| Formula | Symmetry | Functional | Result |
|---|---|---|---|
| monoclinic potassium mercury zinc selenide K2HgZn2Se4 | C2/m | r2SCAN+rVV10 | hole effective mass along [010] 0.39 m_0; hole effective mass along [001] 0.79 m_0; hole effective mass perpendicular to the bc plane 14 m_0 |
| orthorhombic zinc cobalt tin oxide ZnCoSnO4 | Imma | r2SCAN+U | hole effective mass along the a axis 1.4 m_0; hole effective mass along [010] 1.5 m_0 |
| TlBa2YO5 | Cmc21 | r2SCAN | hole effective mass along [001] 3.5 m_0; hole effective mass along the a axis 5.0 m_0; hole effective mass along [010] 14 m_0 |
| rhombohedral sodium barium strontium bromide Na2BaSrBr6 | R3 | r2SCAN+rVV10 | valence-band hole effective mass within the ab plane 9.7 m_0; hole effective mass along [001] 2.6 m_0 |
| trigonal yttrium titanium tantalate | P-31c | r2SCAN | valence-band hole effective mass within the ab plane 4.2 m_0; hole effective mass along [001] 1.6 m_0 |
| monoclinic C7H4FO5PZn2 | P21/c | r2SCAN+rVV10 | hole effective mass along the a axis 2.5 m_0; effective hole mass along the ab-plane normal 6.3 m_0 |
| trigonal UP2O6F2 | P-3m1 | r2SCAN+rVV10 | valence-band hole effective mass within the ab plane 14 m_0 |
| monoclinic Tl6BrCl5 | C2/m | r2SCAN+rVV10 | effective hole mass 3° away from the [10−1] direction 0.45 m_0; hole effective mass along [010] 0.47 m_0; effective hole mass 3° away from the [101] direction 0.49 m_0 |
| tetragonal In2SiClF5 | I4mm | r2SCAN | valence-band hole effective mass within the ab plane 0.81 m_0; hole effective mass along [001] 5.9 m_0 |
| Cs2BaCd2S4 | C2/m | r2SCAN+rVV10 | hole effective mass along [001] 1.2 m_0; hole effective mass along [010] 1.5 m_0; hole effective mass perpendicular to the bc plane 22 m_0 |
| orthorhombic calcium silicon nitride | Cmce | r2SCAN | hole effective mass along the a axis 0.59 m_0; hole effective mass along [001] 0.76 m_0; hole effective mass along [010] 5.4 m_0 |
| triclinic SnP2O3Cl8 | P-1 | r2SCAN+rVV10 | hole effective mass at 39 degrees from the direction perpendicular to the bc plane 30 m_0; m* of holes at 29° from the normal to (001) 50 m_0 |